First-principles data

GGA-PBEsol predicts that substitutional zinc on the magnesium site in BiPdMg$_{2}$ [P4/mmm, #123] (1 in 16) has a density of states within about 0.4 eV of the Fermi energy of 0.355 states/eV per atom. HSE predicts that Zn$_{2}$Au$_{2}$CaSr [P$\bar{3}$m1, #164] (remark: doubtful: it includes the strain energy of another functional's geometry) has an enthalpy of formation of -0.56 eV atom⁻¹.